First-principles data

hybrid DFT (HSE06) gives wurtzite AlN co-doped with 12.5% Mg and 12.5% Hf on the cation sublattice, with the dopants filling adjacent basal planes one after another (single-domain configuration, supercell of Al36Mg6Hf6N48, σ_ij = 0 for all components) (remark: the same calculation in r2SCAN+rVV10 missed its lab check) a piezoelectric charge constant d33 of 6.0 pm/V, a piezoelectric charge constant d31 of -2.5 pm/V, a piezoelectric charge constant d15 of -5.3 pm/V and a piezoelectric strain coefficient d33,f of a laterally clamped film, along c of 4.17 pm/V.
optB88-vdW//r2SCAN+rVV10 predicts that the reaction [C2H5O]* + Ru(EtCp)(dmpd) → dmpd* + [C2H5O]Ru(EtCp) (Ru(EtCp)(dmpd) = (2,4-dimethylpentadienyl)(ethylcyclopentadienyl)ruthenium) at a full inhibitor layer of ethanol (bound by EtOH → C2H5O* + ½ H2; 6.7 per nm²) on clean TiN(100) (1.78 nm² surface unit cell) (remark: not checked against measurements; from a constrained structure, not a true saddle; its electronic state is in doubt) has a transition-state energy relative to the separated reactants of 5.77 eV and an energy barrier with respect to the adsorbed state of 6.50 eV.
DFT (r2SCAN) predicts that the Σ19 (116)[1-10] symmetric tilt grain boundary in fcc Cu (remark: may include another fault beside the boundary; a lower structure may exist; may depend on the cell's size) has a smallest distance between two Cu atoms of 2.34 Å.
r2SCAN+rVV10 predicts that a surface O atom (bonded to 2 Al, and to Zr of the adsorbate; level with the adsorbate-free surface's top heavy atom; one of 2 alike) beside the adsorbed product of the step O-H* + O-ZrCl3* → (O)2ZrCl2* + HCl (earlier: ZrCl4 binds at O-H and loses Cl as HCl) on hydroxyl-covered (0001) face of alpha-Al2O3 bearing 15.3 bridged OH groups per square nanometre (surface coverage 0.73 nm⁻²) (remark: the product may have lower forms) has a distance from O to its nearest bonded Al neighbour of 1.84 Å, a maximum bond distance r_max(O–Al) of 1.90 Å and a surface–adsorbate O–Zr bond length of 1.93 Å.
DFT-PBEsol gives centrosymmetric orthorhombic (Pbcn) HfO2 with Sn dopants on 18.8% of the metal sites (fully relaxed, single Hf26Sn6O64 SQS) (remark: not checked against measurements) a min(a_pc, b_pc, c_pc) of 4.890 Å, a pseudocubic lattice parameter b_pc, with a_pc ≤ b_pc ≤ c_pc of 5.201 Å and a maximum pseudocubic lattice parameter of 5.713 Å.
PBEsol ΔSCF on r2SCAN geometries predicts that a fluorine–phosphorus defect pair (F_O–P_Si) in sinoite (disilicon dinitride oxide) (charge -2, atom: F with 1 Si at 1.59 Å, part of the defect) (remark: such values missed their lab check, which had only other elements) has a F 1s XPS chemical shift vs. F on the O site (q = +1) of -4.10 eV.
r2SCAN+SOC predicts that intermetallic Pt2Al3 (P-3m1) (r2SCAN-relaxed structure) has a ⟨v_F⟩ of 10.2 ×10⁵ m/s.
DFT (r2SCAN) predicts that a freestanding 0.73 nm thick membrane with (111) surface orientation, made of molybdenum (Im-3m) (thickness: 8 atomic layers, top-side adsorbate: ordered F at 5.8 atoms/nm², temperature: 300 K, transport direction: [1-21]) (remark: not checked against measurements) has a Sharvin conductance per unit width of 5.69 G₀/nm, a ballistic conductance per unit cross-sectional area of 0.605 ×10¹⁵ S/m², a ballistic conductance per unit area relative to bulk of 0.507, a conductivity relative to bulk at the same constant relaxation time of 0.155 and a G_bal/G_bal,clean along the same crystal direction of 0.784.
ωB97M-V//ωB97X-D3(BJ) gives the gas-phase ion-pair formation e⁻ + C2HF5 → CHF2CF2⁺ + F⁻ + e⁻ (parent molecule: pentafluoroethane) (remark: not checked against measurements) a thermochemical reaction threshold ΔE(0 K) of 10.85 eV.
r2SCAN+rVV10//rev-vdW-DF2 predicts that SiI3* → SiI2* + I* on Ni/Si-terminated NiSi(111) (remark: not checked against measurements; the surface itself rearranges; a bond is so stretched that an adsorbate may be little more than its pieces) has a reaction energy at infinite separation of the adsorbed species of -1.11 eV.
LAK on r2SCAN geometries predicts that an O atom (bonded to 4 In at 2.07 to 2.36 Å) in non-crystalline In-Ga oxide of metal composition In:Ga = 1:1 (pristine, quenched model 4) (remark: such values missed their lab check; a learned potential made the glass) has a C_Q(¹⁷O) of -3.07 MHz.
scalar-relativistic r2SCAN predicts that the Ni + Y system (two neutral atoms in free space) (spin treatment: unrestricted, state: lowest found) has an expectation value of the total spin-squared operator S² at r = 0.25 Å of 0.75, an expectation value of the total spin-squared operator S² at r = 0.3 Å of 0.76, an expectation value of the total spin-squared operator S² at r = 0.35 Å of 0.76, an expectation value of the total spin-squared operator S² at r = 0.4 Å of 0.76, an expectation value of the total spin-squared operator S² at r = 0.45 Å of 0.75 and an expectation value of the total spin-squared operator S² at r = 0.5 Å of 0.75.
transition-state theory on r2SCAN+rVV10 predicts that the reaction Zr-O + H2O → Zr-OH + H-O of one molecule with one Zr-O bond in amorphous ZrSiO4 (at one 2.23 Å bond picked as typical, with the attacked Zr bonded to 7 O, and the leaving O to 4 Zr at angles of 97°, 109° and 140° to the bond) (remark: not checked against measurements; a learned potential made the glass; other bonds change too; the search is unsure in glasses with a metal; rough, as the saddle's unstable mode wasn't resolved; the attacked bond doesn't fully break; no tunnelling or back reaction) has a log₁₀ k_eff (effective rate per bond in s⁻¹, equilibrium with 1 bar gas, 400 °C) of -3.4 and a log₁₀ k_eff (effective rate per bond in s⁻¹, equilibrium with 1 bar gas, 900 °C) of -0.1.
CCSD(T)//ωB97X-D3(BJ) gives the gas-phase dissociative electron attachment e⁻ + ZrMe4 → ZrMe3 + CH3⁻ (remark: not checked against measurements) a thermochemical reaction threshold ΔE(0 K) of 3.16 eV.
B2GP-PLYP-D3(BJ)//ωB97X-D3(BJ) predicts that the gas-phase dissociation SiCl3(Me-amd) → SiCl3 + Me-amd (Me-amd: N,N'-dimethylacetamidinato) (remark: not checked against measurements) has a BDE at 0 K of 4.45 eV.
transition-state theory on RPBE//r2SCAN+rVV10 predicts that the reaction H2(g) + Cl* → H* + HCl(g) (exchange with a surface group; the two bonds swap partners) at a surface Si atom on Cl/Si(110) (surface cell area 1.25 nm²) (remark: not checked against measurements; a higher saddle may lie on the way; includes the strain of a crowded layer) has a log10 of the reaction rate per free site in s⁻¹ from the gas at 1 Torr and 400 °C of -11.3, a log10 of the reaction rate per free site in s⁻¹ from the gas at 1 Torr and 600 °C of -7.8, a log10 of the reaction rate per free site in s⁻¹ from the gas at 1 Torr and 800 °C of -5.6 and a log10 of the reaction rate per free site in s⁻¹ from the gas at 1 Torr and 1000 °C of -4.0.
r2SCAN + Boltzmann transport with a constant relaxation time gives BaRh2Ge2 (I4/mmm) (r2SCAN structure) (remark: this method missed its lab check on Hall coefficients for a constant mean free path; the mean Hall coefficient's sign depends on the scattering that is assumed) a low-field ordinary Hall constant at 295 K for a field applied along the a direction (positive if hole-like) of 10.8 ×10⁻¹⁰ m³/C, a low-field ordinary Hall coefficient R_H at 295 K for B ∥ c of -12.6 ×10⁻¹⁰ m³/C and a direction-averaged initial slope dρ_H/dB of the ordinary Hall resistivity at 295 K (negative if electron-like) of 3.00 ×10⁻¹⁰ m³/C.
DFT (r2SCAN) predicts that H_i in a-In-Ga-Zn-O (In:Ga:Zn = 1:2:1) (q = -1, d(H–Zn) = 1.63 Å, d(H–Ga) = 1.80 Å, d_min(H···O) = 2.49 Å) (remark: a learned potential made the glass; this method's wavenumbers just missed their lab check) has a highest harmonic vibrational frequency of H of 1649 cm^-1 and a net Bader charge of H of -0.45 e.
LAK gives α-zirconium monosilicide (r2SCAN-relaxed structure, b < c < a) a ballistic conductance per unit area across the (111) plane of 0.240 ×10¹⁵ S/m².
RPBE//rev-vdW-DF2 gives SiO adsorbed on W(110) (remark: the same calculation in rev-vdW-DF2 missed its lab check on binding energies) a harmonic Gibbs free energy of adsorption at 10 Pa and 200 °C of -1.56 eV, a harmonic Gibbs free energy of adsorption at 10 Pa and 300 °C of -1.31 eV and a harmonic Gibbs free energy of adsorption at 10 Pa and 400 °C of -1.06 eV.
LAK on r2SCAN geometries predicts that an O atom (bonded to 3 In at 2.00 to 2.15 Å) in amorphous InGaZnO4 with a low mass density of 5.24 g cm⁻³ (pristine, quenched model 1) (remark: such values missed their lab check; a learned potential made the glass) has a C_Q(¹⁷O) of -4.34 MHz.
r2SCAN+rVV10 predicts that O on As's site in free-standing monolayer arsenene (buckled honeycomb) (remark: such values missed their lab check) has a charge-state transition level (1+/0) referenced to the VBM of -0.13 eV, a charge-state transition level (1+/0) under the CBM of 2.05 eV, a vacuum-referenced (+1/0) charge transition level of -5.80 eV, a charge-state transition level (0/1-) referenced to the VBM of 1.54 eV, a charge-state transition level (0/1-) under the CBM of 0.38 eV and a vacuum-referenced (0/-1) charge transition level of -4.13 eV.
rev-vdW-DF2 gives monoclinic Nb6C5 (C2/m) a d_min(C-C) of 3.121 Å, a shortest C-Nb interatomic distance of 2.119 Å and a d_min(Nb-Nb) of 3.072 Å.
DFT (r2SCAN) gives interstitial H in amorphous In-Ga-Zn oxide (In:Ga:Zn = 5:1:6) (162-atom sample no. 7) (remark: a learned potential made the glass; not checked against measurements) a site-averaged energy over all O sites above the lowest-energy form found, q = +1 of 0.84 eV and a standard deviation of the energy over all O sites, charge +1 of 0.36 eV.
rev-vdW-DF2 gives the band of the symmetric Zn-F stretch of F bonded to two Zn (mixed with the skeletal bend at Zn bonded to two F and two O; 4 modes per cell) on fluorinated wurtzite ZnO(10-10), with 11.9 F per nm² (1.3 nm² supercell) (remark: such values missed their lab check in r2SCAN+rVV10) an intensity-weighted ⟨ν̃_harm⟩ of 423 cm^-1.
r2SCAN-D4//ωB97X-D3(BJ) gives the polar dissociation of an isolated TiF(OH)3 molecule to TiF(OH)2⁺ and OH⁻ by electron impact (remark: not checked against measurements) a thermochemical reaction threshold ΔE(0 K) of 10.78 eV.
PBE0-D3(BJ) predicts that gaseous Bi(nPr)3 has a dipole moment of 0.14 D, an ε_HOMO of -6.27 eV, a calculated ε_LUMO − ε_HOMO of 6.07 eV, an E_ZPE of 735.1 kJ/mol, a S⦵(298 K) of 529 J/(mol K) and a harmonic frequency of the mode with the highest IR intensity of 3115 cm^-1.
optB88-vdW//rev-vdW-DF2 gives the dissociation step *H2 → 2 *H on the (111) facet of Al3Sc terminated by both Al and Sc (remark: the same calculation in rev-vdW-DF2 missed its lab check; DFT didn't follow the whole path) an activation energy from the adsorbed reactant of 0.50 eV and a transition-state energy relative to the gas-phase reactant of 0.23 eV.
PBEsol on rescaled r2SCAN geometries predicts that a free-standing 0.8 nm diameter [110] nanowire of RhAl (Pm-3m) (16 atoms per repeat, as Al8Rh8) (remark: not checked against measurements) has an energy ΔE above the bulk crystalline phase (T = 0 K) of 1.105 eV/atom and a surface excess energy based on nominal area at 0 K of 2.69 J/m².
ωB97M-V//ωB97X-D3(BJ) predicts that the gas-phase dissociative electron attachment e⁻ + Ta(NtBu)(NMe2)2 → Ta(NtBu)(NMe2) + NMe2⁻ (remark: not checked against measurements) has a thermochemical reaction threshold ΔE(0 K) of 3.46 eV.
TASK predicts that an O vacancy near the interface of Al2O3 on Al0.25Ga0.75N(0001) (1.1 Å into the amorphous Al2O3 from interface 2, the N face, (000-1), of Al0.25Ga0.75N against Al2O3, at a site bonded to 3 Al) (remark: one site in one model; a metastable level in HSE06; the glass itself may hold the carrier; the defect moves or rebonds away from this site; the same calculation in HSE06 missed its lab check) has a +1/0 trap level above the Al0.25Ga0.75N valence band edge of 0.97 eV.
DD-PBE0 gives Cl_i in a-In-Ga-Zn-O (In:Ga:Zn = 2:3:1) (at a site where it rests at charge -1 as a chloride ion, with Cl bonded to Zn at 2.30 Å, Zn at 2.41 Å, Ga at 2.58 Å, Fermi level at the conduction band minimum, against ½Cl2) (remark: a learned potential made the glass; not checked against measurements; one site in one model) an E_f (q = -1) of -0.19 eV.